Calculated properties

Task: estimate the DFT-r2SCAN result for vanadium at the B position in c-boron nitride.
Answer: QTAIM charge of the V atom with the defect in the +2 charge state 1.99 e, QTAIM charge of the V atom with the defect in the +1 charge state 1.83 e, QTAIM charge of the V atom with the defect in the 0 charge state 1.59 e and QTAIM charge of the V atom with the defect in the -1 charge state 1.39 e